DFT results

hybrid DFT (HSE06) gives AgInSn (I4mm) an E_f of 0.08 eV/atom. PET-OMat-S (machine-learned potential) gives GaAlP2 (I-42d) an E_f of -0.52 eV/atom.